{"formula": "the reaction cyclo[BBB]* → BBB* on Ir(211)", "xc": "RPBE//rev-vdW-DF2", "remark": "not checked against measurements", "reaction energy with each species adsorbed separately [eV]": -0.67}
{"formula": "Al(CH₃CH(CH₂)CH₃)(Cp)_ads → Al(Cp)_ads + CH₃CH(CH₂)CH₃_ads on NiAl(110) (Al/Ni termination, Cp = cyclopentadienyl)", "xc": "r²SCAN+rVV10//rev-vdW-DF2", "remark": "this method puts whole depositions too far uphill", "reaction energy with each species adsorbed separately [eV]": -0.28}
{"formula": "scission of surface-bound CC(CF₃)O into surface-bound CF₃CO and a carbon adatom on Rh(111)", "xc": "RPBE//rev-vdW-DF2", "remark": "not checked against measurements", "reaction energy with each species adsorbed separately [eV]": 0.02}
{"formula": "amorphous Si3N4 with 4.3 NH2 and 4.3 NH per nm²", "case": "reaction N-H* + MoCp2H2 → N-MoH2(C5H5)* + CpH (MoCp2H2 = bis(cyclopentadienyl)dihydridomolybdenum) at a full inhibitor layer of acetylacetone (enol) (bound by Hacac + NH2* → C5H7O2* + NH3; 3.4 per nm²), less one molecule per cell,, 1.16 nm² cell", "xc": "rev-vdW-DF2//r²SCAN+rVV10", "remark": "not checked against measurements; its edge-sharing tetrahedra may be unusually reactive; one patch of a glass that a learned potential made; the slab has a lower form", "reaction energy to the adsorbed products, relative to the separated reactants [eV]": 2.44, "reaction energy to the fully separated products, referenced to the separated reactants [eV]": 1.97}
{"formula": "reaction H₂O* + Cl* → HCl* + OH* on the Ru(0001) surface", "xc": "rev-vdW-DF2", "remark": "not checked against measurements", "reaction energy with each species adsorbed separately [eV]": 1.48}
{"formula": "the reaction MoO2Cl* → MoOCl* + O* on Mo(110) precovered with 8.0 O per nm²", "case": "1.12 nm² cell", "xc": "r²SCAN+rVV10//rev-vdW-DF2", "remark": "this method puts whole depositions too far uphill; the layer rearranges into a higher form than its reference, and a lower one may exist", "reaction energy with each species adsorbed separately [eV]": -0.10}
{"formula": "SiH₂N(CH₃)₂(ads) → SiHN(CH₃)₂(ads) + H(ads) on Si-terminated Mo₃Si(110)", "xc": "rev-vdW-DF2", "remark": "not checked against measurements", "reaction energy with each species adsorbed separately [eV]": 0.35}
{"formula": "vitreous Al₂O₃", "case": "reaction Al-O + H2S → Al-SH + H-O of one molecule with one Al-O bond, attack on Al bonded to 5 O, cleaving one typical 1.77 Å bond to O that links 3 Al, at 127° and 130° to that bond", "xc": "rev-vdW-DF2 on r²SCAN+rVV10 geometries", "remark": "the same calculation in r2SCAN+rVV10 missed its lab check on reaction energies; a learned potential made the glass; other bonds change too; the search is unsure in glasses with a metal; the molecule falls apart with no barrier; the attacked bond doesn't fully break; includes a lasting rearrangement of the glass", "net reaction energy E_rxn (reference: molecule in vacuum and empty glass matrix, negative values favorable) [eV]": 3.85}
{"formula": "surface reaction BHCl_ads → BH_ads + Cl_ads on single-crystal Cu(111)", "xc": "optB88-vdW//rev-vdW-DF2", "remark": "not checked against measurements", "reaction energy with each species adsorbed separately [eV]": 0.02}
{"formula": "clean Si(001)-2x1", "case": "reaction SiH2(g) → SiH2* (addition to dangling bonds; the Si atom bridges the two sites) at the two atoms of one dimer (bare Ge and bare Ge), in-plane supercell area 2.36 nm²", "xc": "RPBE//r²SCAN+rVV10", "remark": "not checked against measurements; a structure isn't fully relaxed", "energy of reaction, from isolated reactants to product [eV]": -2.42}
{"formula": "dried amorphous SiO₂ with 1.4 × 10¹⁴ free OH/cm² and strained, exposed surface Si", "case": "reaction [C4H9S]* + MoCl5 → Cl* + [C4H9S]MoCl4 at a full inhibitor layer of butanethiol (bound by BuSH → C4H9S* + H*; 0.7 per nm²), in-plane cell area 1.45 nm²", "xc": "r²SCAN+rVV10", "remark": "not checked against measurements; one patch of a glass that a learned potential made; the slab has a lower form", "reaction energy to the adsorbed products, relative to the separated reactants [eV]": -1.03, "reaction energy to the fully separated products, referenced to the separated reactants [eV]": -0.37}
{"formula": "SiFI₂(ads) → SiFI(ads) + I(ads) on Ni-terminated δ-Ni₂Si(100) (axes b < a < c)", "xc": "rev-vdW-DF2", "remark": "not checked against measurements; an adsorbate has partly split", "reaction energy with each species adsorbed separately [eV]": -0.64}
{"formula": "Si(CH₃)₃(ads) → Si(CH₃)₂(ads) + CH₃(ads) on W(110)", "xc": "optB88-vdW//rev-vdW-DF2", "remark": "not checked against measurements", "reaction energy with each species adsorbed separately [eV]": -0.41}
{"formula": "reaction AlCpI2* → AlCpI* + I* on Al-terminated γ-TiAl(110)", "xc": "r²SCAN+rVV10//rev-vdW-DF2", "remark": "this method puts whole depositions too far uphill; the slab's lower magnetic state isn't used", "reaction energy with each species adsorbed separately [eV]": -0.32}
{"formula": "reaction of adsorbed HI with adsorbed O to give adsorbed OH and adsorbed I on the Si-terminated (111) surface of NiSi₂", "xc": "rev-vdW-DF2", "remark": "not checked against measurements", "reaction energy with each species adsorbed separately [eV]": -2.17}
{"formula": "N atom transfer from adsorbed CH₃N to the Si-terminated C54-TiSi₂(111) surface, leaving CH₃*", "xc": "r²SCAN+rVV10//rev-vdW-DF2", "remark": "not checked against measurements", "reaction energy with each species adsorbed separately [eV]": -0.46}
{"formula": "a-HfO₂ with an OH site density of 6.7 sites/nm²", "case": "reaction [C4H9S]* + HfCp2Me2 → Me* + [C4H9S]Hf(C5H5)2Me (HfCp2Me2 = bis(cyclopentadienyl)dimethylhafnium) at a full inhibitor layer of butanethiol (bound by BuSH + OH* → C4H9S* + H2O; 3.3 per nm²), in-plane cell area 1.19 nm²", "xc": "optB88-vdW//r²SCAN+rVV10", "remark": "not checked against measurements; one patch of a glass that a learned potential made", "reaction energy to the adsorbed products, relative to the separated reactants [eV]": 0.09}
{"formula": "the reaction Si2H6* + F* → SiH3SiH2* + HF* on Si-terminated NbSi2(10-12)", "xc": "rev-vdW-DF2", "remark": "not checked against measurements", "reaction energy with each species adsorbed separately [eV]": 0.49}
{"formula": "SiH₃Cl* dissociation into SiH₂Cl* and H* on the Si-terminated (112) surface of tetragonal MoSi₂ with 12.1 preadsorbed O atoms per nm²", "case": "slab cell with a surface area of 1.24 nm²", "xc": "RPBE//rev-vdW-DF2", "remark": "not checked against measurements; the surface itself rearranges; the layer has a lower arrangement that the search missed; may include a further rebuilding of the surface", "reaction energy with each species adsorbed separately [eV]": -0.03}
{"formula": "(111) surface of silicon with one F atop every top-layer Si atom", "case": "etch step (*Si)SiF3 → *SiF + SiF2(g) (SiF2 leaving; once the site has reacted with 2 F2), 1.15 nm² slab cell", "xc": "HSE06-D3(BJ)//r²SCAN+rVV10", "remark": "not checked against measurements; an adsorbed atom starts beneath the surface", "reaction energy with the adsorbed products as the final state [eV]": 1.53}
{"formula": "a-WO₃ with 4.1 OH/nm² (W native oxide model)", "case": "reaction [C4H12NSi]H* + Hf(NMe2)4 → [C4H12NSi]Hf(NMe2)3* + HNMe2 (Hf(NMe2)4 = tetrakis(dimethylamido)hafnium) at a full inhibitor layer of bis(dimethylamino)dimethylsilane (bound by SiMe2(NMe2)2 + 2 H* → SiC4H13N* + C2H7N; 2.0 per nm²), in-plane cell area 1.46 nm²", "xc": "optB88-vdW//r²SCAN+rVV10", "remark": "not checked against measurements; one patch of a glass that a learned potential made; other bonds change too; the reference layer relaxed to a lower form", "reaction energy to the adsorbed products, relative to the separated reactants [eV]": -1.54, "reaction energy to the fully separated products, referenced to the separated reactants [eV]": -0.42}
{"formula": "the reaction Pt(CH3)2* → Pt(CH2)(CH3)* + H* on Si-terminated PtSi(011) (axes b < a < c)", "xc": "RPBE//rev-vdW-DF2", "remark": "this method puts whole depositions too far uphill; a pose with a barely broken bond is lower", "reaction energy with each species adsorbed separately [eV]": 0.09}
{"formula": "the reaction Zr(N(CH3)2)4* → Zr(N(CH3)2)3* + N(CH3)2* on Si-terminated ZrSi2(021) (axes c < a < b)", "xc": "r²SCAN+rVV10//rev-vdW-DF2", "remark": "this method puts whole depositions too far uphill", "reaction energy with each species adsorbed separately [eV]": -1.01}
{"formula": "the reaction Ti(NH3)F4* → Ti(NH2)F4* + H* on N/Ti-terminated TiN(100)", "xc": "RPBE//rev-vdW-DF2", "remark": "this method puts whole depositions too far uphill", "reaction energy with each species adsorbed separately [eV]": 0.54}
{"formula": "the reaction Al(CH3)2Cl2* → Al(CH3)2Cl* + Cl* on Al/Sc-terminated Al3Sc(111)", "xc": "optB88-vdW//rev-vdW-DF2", "remark": "this method puts whole depositions too far uphill", "reaction energy with each species adsorbed separately [eV]": -0.31}
{"formula": "step in which adsorbed AlH(CH₃)₂Cl and adsorbed Rh(PF₃)₂ react to give adsorbed Al(CH₃)₂Cl and adsorbed RhH(PF₃)₂ on Al/Rh-terminated RhAl(110)", "xc": "RPBE//rev-vdW-DF2", "remark": "this method puts whole depositions too far uphill; a bond is so stretched that an adsorbate may be little more than its pieces", "reaction energy with each species adsorbed separately [eV]": 0.20}
{"formula": "the reaction MoO(NH3)Cl3* → MoO(NH2)Cl3* + H* on Mo/N-terminated β-Mo2N(001)", "xc": "RPBE//rev-vdW-DF2", "remark": "this method puts whole depositions too far uphill", "reaction energy with each species adsorbed separately [eV]": -0.09}
{"formula": "clean strained Si(001)-(2×1), ε∥ = +3.0%", "case": "reaction Ga (adatom) + Si (top layer) → Ga (top layer) + Si (adatom) (an adatom's exchange into the top layer), in-plane supercell area 2.51 nm²", "xc": "r²SCAN+rVV10", "remark": "not checked against measurements; a bare dimer is flat rather than buckled in some state; on this stretched face a flat dimer may be lower", "reaction energy (ΔE_rxn) [eV]": -0.05}
{"formula": "amorphous Si₂₈B₂₄N₅₄C₈H₁₀ cell representing SiBCN with 8 at.% H", "case": "reaction B-N + HF → B-F + H-N of one molecule with one B-N bond, reaction at one typical bond 1.51 Å long, with 2 N and 1 C around the attacked boron and 1 B and 2 Si around the outgoing nitrogen, whose remaining bonds lie 124° and 140° from the reacting bond", "xc": "rev-vdW-DF2 on r²SCAN+rVV10 geometries", "remark": "the same calculation in r2SCAN+rVV10 missed its lab check on reaction energies; the glass is a bond-switching model; this glass's gap and easiest reactions may be those of defects; the attacked bond doesn't fully break", "net reaction energy E_rxn (reference: molecule in vacuum and empty glass matrix, negative values favorable) [eV]": -0.66}
{"formula": "H-terminated Ge(001)-(2×1) under −3.0% biaxial strain", "case": "reaction H* + H* → H2(g) (recombinative desorption) with one atom from each of two neighbouring top atoms that aren't dimerised (GeH-H and GeH-H), in-plane supercell area 2.41 nm²", "xc": "r²SCAN+rVV10", "remark": "not checked against measurements", "reaction energy with products at infinite separation [eV]": -0.06, "ΔE(ads. products), pre-desorption reaction energy [eV]": -0.07, "energy required to desorb the gaseous product [eV]": 0.01}
{"formula": "the reaction SiHF2* → SiF2* + H* on Ni/Si-terminated NiSi(111)", "xc": "r²SCAN+rVV10//rev-vdW-DF2", "remark": "not checked against measurements", "reaction energy with each species adsorbed separately [eV]": -0.64}
{"formula": "amorphous TiO2 with 4.1 OH per nm², carrying the product of O-H* + Ru(PhEt)(Et-chd) → O-Ru(PhEt)(Et-chd·H)*", "case": "reaction Ru(PhEt)(Et-chd·H)* + H2 → Ru(Et-chd·H)(H2)* + PhEt (with the co-reactant's H-H bond parted), 1.46 nm² cell", "xc": "HSE06-D3(BJ)//r²SCAN+rVV10", "remark": "not checked against measurements; one patch of a glass that a learned potential made; the precursor's own reaction is doubtful", "reaction energy to the fully separated products, referenced to the separated reactants [eV]": 0.97}